DFT results

Task: estimate the DD-RSH-CAM result for HfCs<sub>2</sub>O<sub>3</sub> (space group Cmce).
Answer: calculated direct band gap 6.726 eV

Task: estimate the HSE06+D3(BJ) result for PtNbS<sub>2</sub>Se<sub>2</sub> (space group Pm).
Answer: calculated energy band gap 0.00 eV

Q: What does PET-MAD-S 1.6 (machine-learned potential) give for Pt<sub>3</sub>Zr<sub>5</sub> (space group P-4m2)?
A: The compression modulus is 130 GPa.

Q: What does DFT (r2SCAN) give for Nb2Ru7Co (space group P3m1)?
A: The volume is 14.1 Å^3/atom.

Q: What does DFT (PBEsol) give for M-fergusonite NbLuO<sub>4</sub> (cell parameters taken from DyNbO<sub>4</sub>)?
A: The harmonic mean of the directional hole effective masses is 1.726 mₑ, the isotropic shear modulus μ (Hill approximation) is 62.24 GPa, the Young's modulus E in the Hill approximation is 162.2 GPa, the Hill-averaged Poisson ratio is 0.303 and the polycrystalline P-wave velocity is 5.391 km s⁻¹.

Q: What does RPA@r2SCAN give for Mo<sub>3</sub>B<sub>4</sub> (space group Immm)?
A: The ΔE<sub>f</sub> is -0.42 eV atom⁻¹.

Q: What does revTPSS give for Mg6Te5Se (space group C2/m) (remark: doubtful)?
A: The conduction-band effective mass is 0.23 mₑ.

Task: estimate the PBEsol+D3(BJ) result for C<sub>20</sub>H<sub>28</sub>I<sub>2</sub>O<sub>4</sub> (space group P2<sub>1</sub>/c).
Answer: calculated energy band gap 3.45 eV